Simulation summary

C22H32Se4 in P-1, on the lattice of C22H32S4; DD-PBE0; calculated Eg (direct): 3.510 eV
Si2H4O2SSe in Pc; MS-PBEl; calculated Eg (direct): 3.673 eV
cyclohexasulfur (sulfur); LDA (VWN); calculated Eg (direct): 2.187 eV
Ag2SbInTe4 in C2; DFT-LDA; calculated Eg (direct): 0.977 eV
ramsdellite titanium dioxide in Pnma, [001] axis strained uniaxially by -1.2%; HSE06 hybrid DFT; calculated Eg (direct): 4.270 eV; E_strain: 0.400 meV atom⁻¹; σ (uniaxial, tension positive): -0.932 GPa; vs experiment: unstrained TiO2 (anatase, I41/amd): smallest direct gap 3.5 eV
Na2HgSnSSe3 in Cm; GGA-PBEsol; calculated Eg (direct): 0.659 eV
C6H8Al2O4 in P-1, [001] axis strained uniaxially by +2%; HSE06+D3(BJ); calculated Eg (direct): 4.373 eV
Ca2TeF2 in P-3m1, ε_biax = -1.5% in the (11-20) plane; DD-r2SCANH; calculated Eg (direct): 3.317 eV
2H-YCuO2 in P63/mmc, ε_biax = -1.2% in the (10-10) plane; GW (G0W0 from HSE06); calculated Eg (direct): 4.204 eV
Zr4Pt4SnGeSi2 in Pm, +2.4% uniaxial strain along [001]; PBE0-1/3; calculated Eg (direct): 2.501 eV
FeSeO in P21/c, at 5 GPa; SOGGA; calculated Eg (direct): 0.629 eV
wadsleyite (magnesium orthosilicate) in Imma, ε_biax = +1.2% in the (001) plane; M06-2X; calculated Eg (direct): 9.795 eV; vs experiment: unstrained Mg2SiO4 (forsterite, Pnma): optical gap 7.5 eV (single crystal, onset of absorption, possibly excitonic, band gap may be higher, optical transmission)